DFT results

W2Ge3 (I4/mmm), neutral Ge-on-W antisite, 25-atom cell by DFT (PBEsol) -> density of electronic states g(E) within roughly 0.4 eV on either side of the Fermi level 0.526 states/eV per atom